amorphous form of InGaZnO$_4$, In atom (bonded to 6 O at 2.11 to 2.40 Å), defect-free, quenched sample 8; HSE06 on r²SCAN geometries (remark: such values missed their lab check, which had only other elements; a learned potential made the glass); ¹¹⁵In C_Q: 159 MHz